First-principles data

An I atom (in H2ISi; bonded to Si; accepting 2 H bonds from O) of reacted SiH2I2 (split into H2ISi (on O) and I (on Ti)) on hydroxyl-covered anatase TiO2(001) with a terminal OH density of 4.7 × 10¹⁴ cm⁻² (coverage 0.78 × 10¹⁴ cm⁻²) was studied in PBEsol ΔSCF on r2SCAN+rVV10 geometries (remark: not checked against measurements; the real surface's full reconstruction is left out; other products may be lower), where its I 3d5/2 core-level shift (CLS) from the line of I bound to Si in gas-phase SiH2I2 equals -1.26 eV.
Within HSE06 ΔSCF on r2SCAN+rVV10 geometries, an I atom (in I3Si; bonded to Si; one of 3 alike) of reacted SiI4 (split into I3Si (on O) and I (on Hf)) on a-HfO2 (6.7 OH/nm²) (coverage 0.84 × 10¹⁴ cm⁻²) (remark: not checked against measurements; one small patch, and a learned potential made the glass; other products may be lower) is found to have an I 3d5/2 core-level shift (CLS) from the line of I bound to Si in gas-phase SiI4 of -1.72 eV.
Within r2SCAN ΔSCF on r2SCAN+rVV10 geometries, an I atom (bonded to Si) of intact adsorbed SiI4 on clean (010) face of orthorhombic NiSi (Pnma, shortest axis b) (coverage 0.89 × 10¹⁴ cm⁻²) (remark: not checked against measurements; the thin slab distorts; the surface is metastable, as it has a lower form; partly dissociated, with a bond stretched by over 18%; at best metastable, as a reacted form is lower; a charge-transfer final state, so the main line may lie higher) is found to have a ΔBE(I 3d5/2) vs. I bonded to Si in SiI4(g) (adsorbate-free surface work function Φ added) of -2.07 eV and an I 3d5/2 BE shift due to final-state effects, referenced to I bound to Si in SiI4 vapor (WF of the adsorbate-free surface added to the BE) of -2.12 eV.
Within PBEsol ΔSCF on r2SCAN+rVV10 geometries, an I atom (bonded to Ti, and to 2 Mo of the surface; one of 2 alike) of intact adsorbed TiI4 on Mo(110) (clean surface) (coverage 0.89 × 10¹⁴ cm⁻²) (remark: not checked against measurements; partly dissociated, with a bond stretched by over 18%; at best metastable, as a reacted form is lower) is found to have a core-level I 3d5/2 binding-energy shift (relative to I bonded to Ti in gaseous titanium tetraiodide, after adding the adsorbate-free surface's work function) of -1.19 eV.